Simulation summary

When Au3Mg4Na3Sb2O12 (C2/m) is calculated with HSE06, the calculated smallest valence-to-conduction band separation at the same k-point is 2.04 eV. We ran r²SCAN-L on Pt4HgTe3 (Pm) and found that its volume per atom is 23.8 A^3/atom. We ran r²SCAN+rVV10 on the (10-10) surface plane of SnLiN (P63mc) and found that its E_surf is 0.83 J m-2. When In23MnAs7TeSe24 (Cm) is calculated with r²SCAN+rVV10 (remark: the magnetic order is undecided), the maximum magnetic moment on an individual atom is 4.25 Bohr magnetons, the saturation magnetisation μ_0M_s is 0.04 T and the energy advantage of parallel spin alignment over the best alternative arrangement is -1 meV per magnetic atom. We ran r²SCAN+rVV10 on Be2Zn2HgS5 (C2) and found that its magnetization M is 0.00 Bohr magnetons per atom. We ran r2SCAN on the (100) surface plane of manganese gallium nitride (Pm-3m) and found that its E_surf is 1.15 J m-2. We ran HSE06 on MgZnS2 (R3m) and found that its volume per atom is 21.4 A^3/atom. When HgZn4BeTe6 (C222) is calculated with r²SCAN+rVV10, the enthalpy of formation is -0.45 eV atom⁻¹. We ran a learned potential, on a structure that the potential relaxed and DFT didn't on Pt4CsGe3 (P4/mmm) and found that its V_MLIP (MLIP-relaxed geometry, not DFT-relaxed) is 21.09 A^3/atom, its formation energy from a machine-learning potential on its own relaxed structure without DFT relaxation is -0.371 eV atom⁻¹ and its MLIP energy above competing phases (MLIP-relaxed structure, no DFT relaxation) is 23 meV/atom. When Ti2GeO6 (Ibam) is calculated with r2SCAN, the volume per atom is 17.2 A^3/atom. When cobalt aluminide (P213) is calculated with r2SCAN, the signed spin polarisation of the current (majority +, minority −) is 0.00 %, the minimum plasma frequency over all directions is 1.91 eV, the maximum plasma frequency over all directions is 1.91 eV, the ρλ product is 25.4 10⁻¹⁶ Ω m², the ρλ along the best axis is 25.4 10⁻¹⁶ Ω m² and the ρλ along the worst axis is 25.4 10⁻¹⁶ Ω m². When PdW2Ta3Sb (I4/mmm) is calculated with r2SCAN, the bulk modulus K is 158 GPa.